Simulation summary

Within rev-vdW-DF2, Re substituting for Ge in Ge2As2Te5 (space group P-3m1) (25% Re) (remark: doubtful: the moment doesn't fit the electron count, so bands are partly filled on this k-mesh) is found to have a net spin magnetization integrated over the cell of 1.135 μ_B and a largest atomic spin magnetic moment of 0.946 μ_B.
Within hybrid DFT (HSE06), Ce substituting for Ba in BaSi2 (space group P4332) (1 in 8) (remark: doubtful) is found to have a net spin magnetization integrated over the cell of 2 μ_B.